Simulation summary

crystal  symmetry  case  method  magnetic moment per atom [μB/atom]
YCrFeCoC  Pmmm  -3% biaxial strain in the (001) plane  GGA-PBEsol  0.30
orthorhombic MnCoO2F2  Cmmm  constrained to the CrMnO2F2 lattice  r2SCAN+rVV10  1.12
rhombohedral RuSn2ZrBa4O12  R-3m  -  HSEsol  0.10
Ca2IrPtO6  P-3m1  on the lattice of Ba2IrPtO6  DFT-LDA  0.00
cubic InCu4Mn  F-43m  moments aligned ↑↑↓↓  DFT-LDA  0.00
BaIrGeO6  P312  +2% biaxial strain in the (0001) plane  GGA-PBEsol  0.19
rhombohedral AgCo  R-3m  -0.8% (0001) biaxial strain  DFT-LDA  0.78
PbMnZnF6  P312  -  r2SCAN meta-GGA  0.56